Simulation summary

Sc3Hf6Os3PtSi in P6_3/mmc was studied in DFT-r2SCAN, where its D_calc equals 12.34 g/cm3, its cohesive energy (E_coh) equals 6.69 eV per atom and its DOS(E_F) equals 0.495 per eV per atom.

Na2CuTaSe4 in I222 was studied in DFT-r2SCAN, where its D_calc equals 4.05 g/cm3, its energy above the convex hull of competing phases equals 55 meV per atom and its cohesive energy (E_coh) equals 3.95 eV per atom.